DFT results

We ran r²SCAN+U on SrLaFeSnO6 in Pc and found that its ρ is 6.45 g cm⁻³ and its energy above the convex hull of competing phases is 24 meV per atom.

When Nb4GaB in P4/mcc is calculated with r²SCAN, the ρ is 8.13 g cm⁻³, the energy above the convex hull of competing phases is 22 meV per atom, the cohesion energy is 6.23 eV/atom and the DOS at E<sub>F</sub> is 0.63 per eV per atom.

When CaGa2Ge2O8 in P-1 is calculated with r²SCAN+rVV10, the ρ is 4.15 g cm⁻³, the energy above the convex hull of competing phases is 85 meV per atom and the cohesion energy is 5.22 eV/atom.

When Ni3AlO6 in R3 is calculated with r²SCAN, the ρ is 5.61 g cm⁻³, the cohesion energy is 5.05 eV/atom and the DOS at E<sub>F</sub> is 0.39 per eV per atom.

We ran r²SCAN on YTcSi in P4/nmm, #129 and found that its ρ is 6.20 g cm⁻³, its energy above the convex hull of competing phases is 72 meV per atom, its cohesion energy is 5.64 eV/atom and its DOS at E<sub>F</sub> is 0.75 per eV per atom.

When Co<sub>5</sub>Ni<sub>4</sub> in I4/mmm, #139 is calculated with r²SCAN, the ρ is 9.23 g cm⁻³, the energy above the convex hull of competing phases is 23 meV per atom, the cohesion energy is 4.67 eV/atom and the DOS at E<sub>F</sub> is 0.86 per eV per atom.

We ran r²SCAN on Bi3RuO7 in C2221 and found that its ρ is 8.90 g cm⁻³, its energy above the convex hull of competing phases is 14 meV per atom and its cohesion energy is 4.24 eV/atom.

We ran r²SCAN+U on lead zinc vanadate hydroxide (PbZnVO<sub>4</sub>(OH)) in P2<sub>1</sub>2<sub>1</sub>2<sub>1</sub>, #19 and found that its ρ is 6.21 g cm⁻³ and its energy above the convex hull of competing phases is -35 meV per atom. Measurements on PbZnVO4(OH) (descloizite, Pnma) find a density of 6.15 g/cm³.

When V<sub>3</sub>CAs in Cmcm, #63 is calculated with PBEsol, the ρ is 6.79 g cm⁻³, the energy above the convex hull of competing phases is -3 meV per atom and the DOS at E<sub>F</sub> is 0.76 per eV per atom.

We ran r²SCAN on Ag2GeTeS2 in Cmc21 and found that its ρ is 5.26 g cm⁻³ and its cohesion energy is 3.18 eV/atom.

When Ba3Si2B6O16 in P-1 is calculated with r²SCAN, the ρ is 4.22 g cm⁻³, the energy above the convex hull of competing phases is -18 meV per atom and the cohesion energy is 6.60 eV/atom.

We ran r²SCAN on Fe3Al2 in Fdd2 and found that its ρ is 5.81 g cm⁻³, its energy above the convex hull of competing phases is 82 meV per atom, its cohesion energy is 4.39 eV/atom and its DOS at E<sub>F</sub> is 0.48 per eV per atom.

When As16S17 in P1 is calculated with r²SCAN+rVV10, the ρ is 3.38 g cm⁻³, the energy above the convex hull of competing phases is 27 meV per atom and the cohesion energy is 3.21 eV/atom.

We ran r²SCAN on ordered CdTe<sub>0.75</sub>Se<sub>0.25</sub> in Pmm2, #25 and found that its ρ is 5.64 g cm⁻³, its energy above the convex hull of competing phases is 8 meV per atom and its cohesion energy is 2.31 eV/atom.

When ordered Sr<sub>0.5</sub>Ca<sub>0.5</sub>P in P-62m, #189 is calculated with r²SCAN, the ρ is 3.00 g cm⁻³, the energy above the convex hull of competing phases is -4 meV per atom and the cohesion energy is 3.93 eV/atom.

We ran r²SCAN+rVV10 on chalcopyrite lithium gallium telluride in I-42d, #122 and found that its ρ is 4.67 g cm⁻³, its energy above the convex hull of competing phases is -20 meV per atom and its cohesion energy is 3.13 eV/atom.